First-principles data

[HSE06] monoclinic HfO2 (P21/c), Fe on Hf's site, charge +1, spin 5/2, about C1 symmetry, nucleus: O with 1 Fe at 1.80 Å and 2 Hf at 2.15 to 2.19 Å, 1.8 Å from the atom with the most spin: Np↑ − Np↓ in the atom's PAW sphere = 0.092 electrons
[r2SCAN + SOC] Ba (Cmcm), r2SCAN structure, axes a < c < b (remark: the structure isn't fully relaxed; the lattice has imaginary phonons at 295 K in one or more functionals): Sharvin conductance per unit area through the (111) plane = 0.229 ×10¹⁵ S/m²